Computed values

r²SCAN gives half-Heusler RuTeZr(1 1 0) a surface energy of 1.4 J/m².
r²SCAN gives orthorhombic O7Ti2Tl2 (Pnma, orthorhombic) a volume of 12 Å³ per atom.
r²SCAN predicts that iodargyrite (silver iodide) has an energy of formation of -0.3 eV per atom. In the lab, it shows a formation enthalpy of -14.9 kcal/mol (hexagonal).
r²SCAN gives monoclinic SSe2 (P21/c, monoclinic) a shear modulus of 7 GPa and a Young's modulus of 18 GPa.
r²SCAN gives Pd9In7Se4 (R-3m) (spin-orbit: if heavy) a phonon-limited resistivity at 300 K along the best direction in r2SCAN, with any correction for spin-orbit coupling of 91.75 μΩ cm, a ratio of the highest to the lowest resistivity by direction in r2SCAN, with any correction for spin-orbit coupling of 1.51, a phonon-limited resistivity at 77 K by Ziman's formula in r2SCAN, with any correction for spin-orbit coupling of 21.18 μΩ cm, a rise of the phonon-limited resistivity with temperature at 300 K in r2SCAN, with any correction for spin-orbit coupling of 0.346 % per K, a Drude lifetime of the electrons at 300 K of 9.3 fs and a plasma energy in r2SCAN of 2.26 eV.
r2SCAN+D4 predicts that NiAs-type titanium monoselenide(10-10) has a surface energy of 1.0 J/m².
r2SCAN+DMFT at 600 K with no U on the anions gives hexagonal Mn2SbTe (P-6m2, hexagonal) (double counting: following, bands: r2scan, kelvin: 600, wavelength: 5000) a paramagnet's gap in DMFT's optics of 0.0 eV, a reflectance at 5000 nm by DMFT of 78 %, an absorption coefficient at 5000 nm by DMFT of 20.0 per μm, a weight of the conductivity under 0.5 eV by DMFT, as a share of the bands' of 58 %, a solar absorptance of a metal's flat surface by DMFT of 59 % and a daylight transmittance of a metal's 10 nm film by DMFT of 43 %.
r²SCAN predicts that cubic Be2RuSi (F-43m, cubic) has a volume of 11 Å³ per atom.